First-principles data

Q: What does r2SCAN+rVV10 give for H3 Li1 Se2 (space group #12)?
A: The electron density-of-states effective mass is 0.45 m0, the m*e along the lightest axis is 0.34 m0, the heaviest principal electron mass is 0.62 m0, the splitting between the lowest and next conduction bands at the conduction band minimum is 0.52 eV, the density of states effective mass of holes mdh is 5.67 m0 and the mh* along the lightest direction is 0.85 m0.

Q: What does r2SCAN+rVV10 give for As2 Mg4 S1 (space group #227)?
A: The electron density-of-states effective mass is 0.22 m0, the m*e along the lightest axis is 0.23 m0, the heaviest principal electron mass is 0.23 m0, the splitting between the lowest and next conduction bands at the conduction band minimum is 2.33 eV, the density of states effective mass of holes mdh is 1.81 m0 and the mh* along the lightest direction is 0.85 m0.

Q: What does DFT-r2SCAN give for Na3 Sb1 Se3 (space group #198)?
A: The electron density-of-states effective mass is 6.72 m0, the m*e along the lightest axis is 1.53 m0, the heaviest principal electron mass is 1.53 m0, the splitting between the lowest and next conduction bands at the conduction band minimum is 0.00 eV, the density of states effective mass of holes mdh is 14.04 m0 and the mh* along the lightest direction is 5.60 m0.

Q: What does r2SCAN+rVV10 give for MgMnI6 (space group R3)?
A: The electron density-of-states effective mass is 2.67 m0, the m*e along the lightest axis is 1.13 m0, the heaviest principal electron mass is 1.71 m0, the splitting between the lowest and next conduction bands at the conduction band minimum is 0.31 eV, the density of states effective mass of holes mdh is 1.22 m0 and the mh* along the lightest direction is 0.72 m0.